Simulation summary

Compound  Symmetry  System  Functional  Remark  Result
trigonal Ti5NbC6  No. 164  uniaxial ε_[0001] = +3%, ε_⊥ = 0  PBEsol  without LO-TO splitting  highest Γ-point phonon frequency 699 1/cm
W2TaAl  P42/mmc  -  PBEsol  -  phonon-limited basal-plane resistivity at room temperature 60.70 μΩ cm; phonon contribution to the c-axis resistivity at room temperature 42.29 μΩ cm; electron-phonon coupling constant λ 0.379; electron mean free path (EMFP) at room temperature 5.985 nm